Computed values

## BaLaNiBiO6 (Cm)
GAM results
remark: doubtful: it includes the strain energy of another functional's geometry
formation energy: -1.6 eV/atom

## Zn3SnHg2S6 (P1)
HSE06 results
formation energy: -0.6 eV/atom

## La₆AsP₄Bi (C2/m, #12)
PBEsol results
formation energy: -1.4 eV/atom

## niobium gallium fluoride NbGaF₃ (Pm3̄m, #221)
PBEsol results
formation energy: -1.6 eV/atom

## cobalt platinum arsenide CoPtAs (F4̄3m, #216)
r2SCAN results
formation energy: -0.1 eV/atom

## HfWMn4 (F-43m)
MS2 results
formation energy: 0.0 eV/atom

## TaNiSi3 (P2/m)
HSE06 results
formation energy: -0.2 eV/atom

## Ba₄Pd₄Li₃CuZn₄ (R3m, #160)
PBEsol results
formation energy: -0.4 eV/atom

## RuCo₂NiRh₂Al₆ (Pmm2, #25)
TM results
remark: doubtful: it includes the strain energy of another functional's geometry
formation energy: -0.8 eV/atom

## HfWSiGe (P2₁/m, #11)
optB88-vdW results
formation energy: -0.1 eV/atom

## Hg₂Pb₃SSe₄ (R3m, #160)
PBEsol results
formation energy: -0.2 eV/atom

## Mn-Fe-Pt-Ni compound MnFePt₂Ni₄ (P4̄m2, #115)
r2SCAN results
formation energy: -0.3 eV/atom

## PbZn₃SSe₃ (P3m1, #156)
MS0 results
remark: doubtful: it includes the strain energy of another functional's geometry
formation energy: -0.6 eV/atom

## iron cobalt selenide FeCoSe₃ (Cmc2₁, #36)
LDA results
remark: doubtful: it includes the strain energy of another functional's geometry
formation energy: -0.3 eV/atom

## Sn₆C₅Si₅ (P3m1, #156)
MACE-MPA-0 (machine-learned potential) results
formation energy: 0.6 eV/atom

## ordered TiRhAs₀.₂₅P₀.₇₅ (P4̄3m, #215)
HSE06 results
formation energy: -1.2 eV/atom

## CaSiP₂O₈ (C2/c, #15)
PBEsol results
formation energy: -2.7 eV/atom

## Li₂HgSiS₃Se (Cm, #8)
BEEF-vdW results
formation energy: -0.9 eV/atom

## hafnium zirconium nitride Hf₂Zr₃N₄ (P3̄m1, #164)
SevenNet-l3i5 (machine-learned potential) results
formation energy: -1.6 eV/atom

## Pb₃Ge₃S₂Se₄ (P3̄m1, #164)
r2SCAN results
formation energy: -0.4 eV/atom

## TaRe3S5Te3 (Pm)
HSE06+D3(BJ) results
remark: doubtful: it includes the strain energy of another functional's geometry
formation energy: -0.5 eV/atom

## strontium manganese tungsten oxide SrMnWO₆ (P312, #149)
LAK results
remark: doubtful: it includes the strain energy of another functional's geometry
formation energy: -2.6 eV/atom

## TiRh4Zn2Ge (I4mm)
r2SCAN results
formation energy: -0.7 eV/atom

## magnesium vanadium oxide MgVO₃ (R3̄, #148), spins ferromagnetic
r2SCAN results
formation energy: -2.8 eV/atom

## Zn2Ga2N2SO (Pm)
HSE06 results
remark: doubtful: it includes the strain energy of another functional's geometry
formation energy: -0.7 eV/atom

## RuSn2 (P4/mmm)
r2SCAN results
formation energy: -0.1 eV/atom

## Mn₂IrZn₂PtAl₂ (P4̄m2, #115)
r2SCAN results
formation energy: -0.5 eV/atom

## W-Au-Ni compound WAu₂Ni₂ (C2/m, #12)
AM05 results
remark: doubtful: it includes the strain energy of another functional's geometry
formation energy: 0.1 eV/atom

## potassium aluminum telluride KAlTe₂ (C2/c, #15)
AM05 results
remark: doubtful: it includes the strain energy of another functional's geometry
formation energy: -0.8 eV/atom

## Bi₉Se₄S₂ (P1̄, #2)
r2SCAN results
formation energy: -0.2 eV/atom

## Mg-Co-Al compound Mg₂CoAl (P6₃/mmc, #194)
TPSS results
formation energy: 0.0 eV/atom

## NaIF6 (R-3m)
HSE06 results
remark: doubtful: it includes the strain energy of another functional's geometry
formation energy: -1.7 eV/atom